When LiMgZnCoMn2O8 (Pmn21, no. 31) is calculated with r2SCAN+U, the density is 4.77 g cm⁻³ and the E_compound − E_competing phases is 11 meV/atom.

When Sr2MoOS3 (Immm, no. 71) is calculated with r2SCAN, the density is 4.36 g cm⁻³, the E_compound − E_competing phases is 144 meV/atom, the cohesive energy Ec is 4.94 eV per atom and the density of states at the Fermi level is 0.09 per eV per atom.

We ran r2SCAN on B5C2 (Aea2, no. 41) and found that its density is 2.63 g cm⁻³, its E_compound − E_competing phases is 3 meV/atom and its cohesive energy Ec is 6.71 eV per atom.

When Fe3GeO6 (Cm) is calculated with r2SCAN+U, the density is 4.98 g cm⁻³ and the E_compound − E_competing phases is 62 meV/atom.

When Tm3ScS6 (F222) is calculated with r2SCAN, the density is 5.17 g cm⁻³ and the E_compound − E_competing phases is 3 meV/atom.

We ran r2SCAN on CdBe2O3 (Pbcn) and found that its density is 5.46 g cm⁻³, its E_compound − E_competing phases is 65 meV/atom and its cohesive energy Ec is 5.20 eV per atom.

We ran r2SCAN+rVV10 on YBiIrO5 (P21/c, no. 14) and found that its density is 9.23 g cm⁻³, its E_compound − E_competing phases is 120 meV/atom and its cohesive energy Ec is 5.51 eV per atom.

We ran r2SCAN on InHfSbS5 (P21/m, no. 11) and found that its density is 4.83 g cm⁻³, its E_compound − E_competing phases is 15 meV/atom and its cohesive energy Ec is 4.26 eV per atom.